Sn-doped Pd(100) (one substitutional dopant, site 1.9 Å below the surface) / rev-vdW-DF2 (remark: this method missed its lab check on pure metals) / substitution energy E_sub (Sn from solid α-Sn, Pd to solid Pd): -2.33 eV / E_seg (vs. equivalent site 3.9 Å deep, negative when this site is preferred): -0.10 eV